First-principles data

Formula, Symmetry, Case, Functional, Result
Zn8TeSe7, "F-43m, no. 216", -, r²SCAN, elastic constant C11 87.1 GPa; elastic constant C12 50.7 GPa; elastic constant C44 40.1 GPa
Al2La6GeS14, "P3, no. 143", conduction-band electrons, r²SCAN+SOC, maximum power factor divided by relaxation time at 300 K 11 ×10¹⁰ W/(m K² s); maximum power factor divided by relaxation time at 600 K 15 ×10¹⁰ W/(m K² s); maximum power factor divided by relaxation time at 900 K 15 ×10¹⁰ W/(m K² s)